First-principles data

## ordered TiSi₀.₅Ge₀.₅ (space group P2/m), Zn_Ge defect, 1 in every 6, with +1.5% equibiaxial strain parallel to (001) in the ordered crystal's frame
r²SCAN results
near-Fermi-level density of states (DOS, window half-width ≈ 0.4 eV): 0.559 states/eV per atom

## θ-TaN (space group P-6m2), Hf substituting for Ta, 1 in 18
PBE results
remark: doubtful
near-Fermi-level density of states (DOS, window half-width ≈ 0.4 eV): 0.138 states/eV per atom

## Si₄GeC₃ (space group P4̄3m)
PBE results
near-Fermi-level density of states (DOS, window half-width ≈ 0.4 eV): 0.122 states/eV per atom

## MnCoP (space group P6̄2m)
PBE results
remark: doubtful: the average over energy may be far from the value at the Fermi level itself, and can even change the other way
near-Fermi-level density of states (DOS, window half-width ≈ 0.4 eV): 0.658 states/eV per atom
spin polarisation of the electronic states near the Fermi level: -26.15 %

## Sn₂PbSi₅ (space group Cm)
PBE results
near-Fermi-level density of states (DOS, window half-width ≈ 0.4 eV): 0.113 states/eV per atom

## MgCu2-type ZrV₂, neutral Vac_Zr defect, 24-atom host supercell
r²SCAN results
near-Fermi-level density of states (DOS, window half-width ≈ 0.4 eV): 1.378 states/eV per atom

## MnNi2Al (space group Fm-3m), Cr substituting for Mn, 25% Cr
PBE results
near-Fermi-level density of states (DOS, window half-width ≈ 0.4 eV): 0.777 states/eV per atom
spin polarisation of the electronic states near the Fermi level: -13.48 %
total magnetic moment per cell: 14.69 μ_B
largest atomic spin magnetic moment: 3.210 μ_B

## AlB2-type molybdenum diboride
LDA results
near-Fermi-level density of states (DOS, window half-width ≈ 0.4 eV): 0.505 states/eV per atom

## TiPtSTe₃ (space group Pm), Bi_Te defect (site 2 of 3), 1-in-12 replacement
PBE+D3(BJ) results
near-Fermi-level density of states (DOS, window half-width ≈ 0.4 eV): 0.293 states/eV per atom

## Ge₅C (space group P1̄), neutral V_C defect, 24-atom host supercell
PBE+rVV10L results
near-Fermi-level density of states (DOS, window half-width ≈ 0.4 eV): 0.198 states/eV per atom

## HfAu₂ (space group I4/mmm)
PBEsol results
near-Fermi-level density of states (DOS, window half-width ≈ 0.4 eV): 0.422 states/eV per atom

## In₂GaSb₃ (space group P3m1)
vdW-DF-C09 results
remark: doubtful
near-Fermi-level density of states (DOS, window half-width ≈ 0.4 eV): 0.046 states/eV per atom

## PtHg₄ (space group Im3̄m), neutral V_Hg defect, 25-atom host supercell
PBE results
near-Fermi-level density of states (DOS, window half-width ≈ 0.4 eV): 0.270 states/eV per atom

## Ta4BC (space group P4/mcc), Mo substituting for Ta, 1 in 16
PBEsol results
remark: doubtful: the cells may differ in a second way, such as a distortion that only some of them made, so their differences needn't come from the stated change
near-Fermi-level density of states (DOS, window half-width ≈ 0.4 eV): 0.431 states/eV per atom

## MoVS₂Se₂ (space group P3m1), neutral S_Se defect (next to 3 Mo), 24-atom host supercell
PBE+D3(BJ) results
near-Fermi-level density of states (DOS, window half-width ≈ 0.4 eV): 0.276 states/eV per atom
spin polarisation of the electronic states near the Fermi level: -23.20 %
total magnetic moment per cell: 3.295 μ_B
largest atomic spin magnetic moment: 0.744 μ_B

## ordered Hf₀.₂Zr₀.₄Ti₀.₄N (space group Immm)
LDA results
near-Fermi-level density of states (DOS, window half-width ≈ 0.4 eV): 0.393 states/eV per atom

## Cd₂Al₅ (space group I4/mmm)
r²SCAN results
near-Fermi-level density of states (DOS, window half-width ≈ 0.4 eV): 0.358 states/eV per atom

## HfNb3Al2C2 (space group P3m1), Ga substituting for Al (next to 6 Al, 3 Hf and 3 Nb), 25% Ga
PBE results
near-Fermi-level density of states (DOS, window half-width ≈ 0.4 eV): 0.360 states/eV per atom

## NbMo₂S₃Se₃ (space group P3m1), neutral S_Mo defect (site 1 of 2), 36-atom host supercell
PBE+D3(BJ) results
remark: doubtful
near-Fermi-level density of states (DOS, window half-width ≈ 0.4 eV): 0.387 states/eV per atom

## BaCu₃Ga₄ (space group P4/mmm), neutral V_Cu defect (5-fold site), 32-atom host supercell
PBE results
near-Fermi-level density of states (DOS, window half-width ≈ 0.4 eV): 0.434 states/eV per atom

## face-centered cubic magnesium metal
RPBE results
near-Fermi-level density of states (DOS, window half-width ≈ 0.4 eV): 0.474 states/eV per atom

## Ta2NbSi6 (space group C222), neutral Nb-on-Ta antisite, 36-atom cell
PBE results
near-Fermi-level density of states (DOS, window half-width ≈ 0.4 eV): 0.316 states/eV per atom

## TiPdSi₂ (space group Pmn2₁), Ge_Si defect (next to 4 Pd, 4 Si and 3 Ti), 1-in-16 replacement
PBEsol results
near-Fermi-level density of states (DOS, window half-width ≈ 0.4 eV): 0.458 states/eV per atom

## rock-salt ZrC (space group Fm-3m), neutral O interstitial, 32-atom cell
PBEsol results
near-Fermi-level density of states (DOS, window half-width ≈ 0.4 eV): 0.162 states/eV per atom